## amorphous InGaZnO4 of low density (5.24 g/cm³), O atom (bonded to 1 In, 1 Ga and 2 Zn; 2.67 Å from the defect) at interstitial H (charge +1; as a hydroxyl; nearest metals Ga at 2.4 Å, Zn at 2.4 Å, In at 3.1 Å, Ga at 3.3 Å and Ga at 3.3 Å)
HSE06 on r²SCAN geometries results
remark: such values missed their lab check; a learned potential made the glass
quadrupole coupling C_Q of ¹⁷O: 3.03 MHz